* Al10Ga26N36 containing carbon as an impurity: VASP (HSE06 on PBE+U geometries) trap level above the valence band edge 1.162 eV, temperature of the DLTS peak 535 K, Eem 2.24 eV, electron capture coefficient (radiative) 0.386 10⁻¹³ cm³/s
* orthorhombic NaInSnO4 (#62): r2SCAN+rVV10 density 6.19 g/cm³, decomposition energy (negative if stable) 32 meV/atom, cohesive energy of the solid 4.59 eV/atom